- calcium gold tin nitride Ca4AuSnN2 [Amm2]: DFT-r2SCAN 5d orbital population per Au atom (occupied states) 9.8, centroid of the occupied Au 5d PDOS (E_F = 0) -4.54 eV, 5s orbital population per Sn atom (occupied states) 1.7, centroid of the occupied Sn 5s PDOS (E_F = 0) -7.23 eV, 5p orbital population per Sn atom (occupied states) 3.4, centroid of the occupied Sn 5p PDOS (E_F = 0) -2.17 eV